Computed values

At the r2SCAN-L level, MgLi2SiTe4 (I-42m) (remark: doubtful) shows a hole conductivity effective mass (directional harmonic mean) of 1.083 mₑ. According to GGA-PBEsol, MgLa₂SnO₆ (R3̄) (remark: doubtful) has a hole conductivity effective mass (directional harmonic mean) of 1.688 mₑ.